{"compound": "KOH·H2O", "space_group": "P21/c", "method": "DFT-r2SCAN", "hole effective mass along the c axis [m₀]": 3.5, "hole eff. mass (b direction) [m₀]": 5.0, "effective mass of holes normal to the (100) plane [m₀]": 37}
{"compound": "C10H9Cl2N3O5", "space_group": "P-1", "method": "r2SCAN+rVV10", "[110] hole mass [m₀]": 3.7, "hole effective mass at 20° from [11̄0] [m₀]": 29}
{"compound": "NaLi₂Bi₃S₆", "space_group": "C2/m, No. 12", "method": "DFT-r2SCAN", "effective mass of holes at 14° to the a-axis [m₀]": 1.0, "hole effective mass at 14 degrees from the direction perpendicular to the ab plane [m₀]": 1.6, "hole eff. mass (b direction) [m₀]": 2.0}
{"compound": "CdTcO₄Br", "space_group": "C2/m, No. 12", "method": "DFT-r2SCAN", "hole eff. mass (b direction) [m₀]": 1.5, "hole effective mass along a [m₀]": 5.8}
{"compound": "SiO₂", "space_group": "R3̄, No. 148", "method": "DFT-r2SCAN", "mh (∥ ab) [m₀]": 7.5, "hole effective mass along the c axis [m₀]": 12}
{"compound": "Cs₃Tb₂YTe₆", "space_group": "C2/m, No. 12", "method": "r2SCAN+rVV10", "hole eff. mass (b direction) [m₀]": 0.38, "hole effective mass along a [m₀]": 0.38, "out-of-plane hole effective mass (⊥ ab) [m₀]": 2.7}
{"compound": "Cs₄Y₃NpSe₈", "space_group": "R3̄m, No. 166", "method": "r2SCAN+rVV10", "mh (∥ ab) [m₀]": 1.8, "hole effective mass along the c axis [m₀]": 6.2}
{"compound": "La2NiTiO6", "space_group": "R-3", "method": "r2SCAN+U", "mh (∥ ab) [m₀]": 3.8, "hole effective mass along the c axis [m₀]": 3.4}
{"compound": "Nd₃Ti₃O₈Se₂", "space_group": "P2₁/m, No. 11", "method": "r2SCAN+U", "hole eff. mass (b direction) [m₀]": 11, "hole effective mass along a [m₀]": 26}
{"compound": "Rb₄H₄Te₂O₁₀·10H₂O", "space_group": "P1̄, No. 2", "method": "DFT-r2SCAN", "hole effective mass at 12° from the normal to the bc plane [m₀]": 37}
{"compound": "GeSe", "space_group": "Imm2, No. 44", "method": "r2SCAN+rVV10", "hole eff. mass (b direction) [m₀]": 0.21, "hole effective mass along a [m₀]": 1.1, "hole effective mass along the c axis [m₀]": 1.3}
{"compound": "Ba₂MoF₈", "space_group": "C2/m, No. 12", "method": "r2SCAN+U", "hole effective mass at 2° from the c axis [m₀]": 6.5}
{"compound": "RbTl₃Cr₂Cl₉", "space_group": "P3̄m1, No. 164", "method": "r2SCAN+U+rVV10", "mh (∥ ab) [m₀]": 2.6, "hole effective mass along the c axis [m₀]": 5.4}
{"compound": "K₂TiF₆", "space_group": "P3̄m1, No. 164", "method": "DFT-r2SCAN", "mh (∥ ab) [m₀]": 13, "hole effective mass along the c axis [m₀]": 9.2}
{"compound": "KCaVBr6", "space_group": "C2/c", "method": "r2SCAN+U+rVV10", "hole effective mass along the c axis [m₀]": 4.2, "hole eff. mass (b direction) [m₀]": 6.9, "hole effective mass along a [m₀]": 11}
{"compound": "Ba₂MnTe₂F₂", "space_group": "P4̄m2, No. 115", "method": "r2SCAN+rVV10", "mh (∥ ab) [m₀]": 1.1}